Calculated properties

Ne–Si pair (neutral atoms, isolated), lowest state identified, spin-unrestricted SCF | scalar-relativistic r2SCAN | ⟨S²⟩ value at R = 0.8 Å 2.01 | ⟨S²⟩ value at R = 0.9 Å 2.01 | ⟨S²⟩ value at R = 1 Å 2.02 | ⟨S²⟩ value at R = 1.1 Å 2.02 | ⟨S²⟩ value at R = 1.2 Å 2.02 | ⟨S²⟩ value at R = 1.3 Å 2.02